At the LAK on r2SCAN geometries level, a Zn atom (bonded to 4 O; 3.34 Å from the defect) at an O vacancy (charge 0; the missing O was bonded to 1 In and 2 Zn; nearest metals In at 1.3 Å, Zn at 1.7 Å, Zn at 2.7 Å, Zn at 2.8 Å and Zn at 3.2 Å) in amorphous InGaZnO_x (In/Ga/Zn molar ratio 5/1/6) (remark: such values missed their lab check; a learned potential made the glass; includes a lasting rearrangement of the glass) shows a quadrupole coupling C_Q of ⁶⁷Zn of 32.2 MHz.